The reaction AlBr2* + F* + SiBr4(g) → AlBr3* + SiFBr3(g) at a top Al atom (originally bonded to 3 F and 3 O) on F-terminated α-Al₂O₃(0001) (10.2 F/nm²) (with surface reconstruction, 1.37 nm² surface cell) was studied in RPBE//r²SCAN+rVV10 (remark: not checked against measurements; a state may be metastable; the starting site has a lower form; the surface has many rebuilt forms, and lower ones may exist), where its reaction energy of the ligand's uptake equals 0.09 eV.
The reaction Sn(CH3)* + F* + CH4(g) → Sn(CH3)2* + HF(g) at a top Sn atom (originally bonded to 6 F) on SnF₄ (001) surface (cell area 1.65 nm²) was studied in RPBE//r²SCAN+rVV10 (remark: not checked against measurements; a state may be metastable), where its reaction energy of the ligand's uptake equals 2.27 eV.
Within RPBE//r²SCAN+rVV10, the reaction Al* + CH3CN(g) → Al(CH3CN)* at a top Al atom (originally bonded to 5 F) on five-coordinate site of α-AlF₃(011̄2) (cell area 1.92 nm²) (remark: not checked against measurements) is found to have a reaction energy of the ligand's uptake of -1.14 eV.
The reaction Ga* + F* + HI(g) → GaI* + HF(g) at a top Ga atom (originally bonded to 3 F and 2 O) on fluorinated β-Ga2O3(010), with 11.6 F per nm² (1.37 nm² cell) was studied in rev-vdW-DF2//r²SCAN+rVV10 (remark: not checked against measurements; the surface is metastable, as it has a lower form), where its reaction energy of the ligand's uptake equals -0.75 eV.
Within ωB97M-V//r²SCAN+rVV10, the reaction Y* + F* + H(Me2amd)(g) → Y(Me2amd)* + HF(g) (Me2amd = N,N'-dimethylacetamidinate) at a top Y atom (originally bonded to 8 F) on YF3(010) (1.66 nm² cell) (remark: not checked against measurements) is found to have a reaction energy of the ligand's uptake of 0.67 eV.
Within r²SCAN+rVV10, the reaction Ga* + F* + Al(CH3)3(g) → Ga(CH3)* + AlF(CH3)2(g) at a top Ga atom (originally bonded to 6 F) on sixfold-coordinated site on GaF₃(011̄2) (cell area 2.01 nm²) (remark: not checked against measurements; a state may be metastable) is found to have a reaction energy of the ligand's uptake of -1.29 eV.
Within rev-vdW-DF2//r²SCAN+rVV10, the reaction Co(CO)3* + CO(g) → Co(CO)4* at the added Co atom (originally bonded to 3 Co) on Co(0001) with an adatom (1.31 nm² cell) (remark: not checked against measurements; a state may be metastable) is found to have a reaction energy of the ligand's uptake of -1.43 eV.
The reaction Ni(OiPr)* + Cl* + iPrOH(g) → Ni(OiPr)2* + HCl(g) at a top Ni atom (originally bonded to 5 Cl) on NiCl₂ (101̄4) surface (cell area 1.44 nm²) was studied in r²SCAN+rVV10 (remark: not checked against measurements), where its reaction energy of the ligand's uptake equals 0.72 eV.
Within RPBE//r²SCAN+rVV10, the reaction Sc(py)* + pyridine(g) → Sc(py)2* (py = pyridine) at a top Sc atom (originally bonded to 5 F) on (100) ScF₃ at the fivefold site (cell area 1.62 nm²) (remark: not checked against measurements; a state may be metastable) is found to have a reaction energy of the ligand's uptake of 0.98 eV.
Within ωB97M-V//r²SCAN+rVV10, the reaction Hf* + F* + CF3COOH(g) → Hf(CF3COO)* + HF(g) at a top Hf atom (originally bonded to 6 F) on HfF₄ (100) surface (cell area 1.52 nm²) (remark: not checked against measurements) is found to have a reaction energy of the ligand's uptake of -0.19 eV.
Within HSE06-D3(BJ)//r²SCAN+rVV10, the reaction Hf* + THF(g) → Hf(THF)* at a top Hf atom (originally bonded to 4 O and 3 Cl) on Cl-covered monoclinic HfO₂(1̄11), 9.2 Cl atoms/nm² (cell area 1.31 nm²) (remark: not checked against measurements; includes the strain of a crowded layer; may include a rearrangement of the surface) is found to have a reaction energy of the ligand's uptake of -1.19 eV.
The reaction Zn* + F* + HCOOH(g) → Zn(HCOO)* + HF(g) at a top Zn atom (originally bonded to 4 F and 1 O) on fluorinated ZnO(101̄0) in the wurtzite structure, 11.9×10¹⁴ F/cm² (cell area 1.34 nm²) was studied in HSE06-D3(BJ)//r²SCAN+rVV10 (remark: not checked against measurements; the surface is metastable, as it has a lower form), where its reaction energy of the ligand's uptake equals -0.21 eV.
The reaction Sc(acac)2* + Hacac(g) → Sc(acac)3* + H* (on O) at a top Sc atom (originally bonded to 5 O) on bare bixbyite Sc2O3(111) (1.67 nm² cell) was studied in RPBE//r²SCAN+rVV10 (remark: not checked against measurements; a state may be metastable; the last uptake includes an O atom's return to its site), where its reaction energy of the ligand's uptake equals 0.28 eV.
Within HSE06-D3(BJ)//r²SCAN+rVV10, the reaction Zr(CH3)2* + F* + CH4(g) → Zr(CH3)3* + HF(g) at the added Zr atom (originally bonded to 6 F) on β-ZrF₄(100) decorated with a single ZrF₄ unit (cell area 1.54 nm²) (remark: not checked against measurements) is found to have a reaction energy of the ligand's uptake of 2.38 eV.
Within r²SCAN+rVV10, the reaction LaH* + F* + H2(g) → LaH2* + HF(g) at a top La atom (originally bonded to 9 F) on LaF3(0001) (1.33 nm² cell) (remark: not checked against measurements) is found to have a reaction energy of the ligand's uptake of 2.47 eV.
The reaction Al(hfac)2* + F* + Hhfac(g) → Al(hfac)3* + HF(g) at a top Al atom (originally bonded to 4 F and 2 O) on amorphous form of AlOF (with surface reconstruction, 1.39 nm² surface cell) was studied in ωB97M-V//r²SCAN+rVV10 (remark: not checked against measurements; a state may be metastable; crowded by its periodic images; one site of one small amorphous model), where its reaction energy of the ligand's uptake equals 1.04 eV.